{"formula": "the reaction CCH2CH2CCCHCHC* → CCH2CH2C* + CCHCHC* on Ru(0001)", "xc": "optB88-vdW//rev-vdW-DF2", "remark": "the same calculation in rev-vdW-DF2 missed its lab check", "activation barrier from the adsorbed reactant [eV]": 0.75}